| Formula | Space group | Method | Remark | Result |
|---|---|---|---|---|
| Pb2ZrTiO6 (lead zirconium titanium oxide) | Pmm2 | DFT-PBE | doubtful | effective mass of electrons 1.18 m0 |
| RbInS2 (rubidium indium sulfide) | I-42d | DFT-PBEsol | - | effective mass of electrons 0.31 m0 |
| SnSiO4 | Cmmm | LAK | - | volume 10 Å³ per atom |
| LiScSTe | Pmm2 | DFT-PBEsol | - | volume 22 Å³ per atom |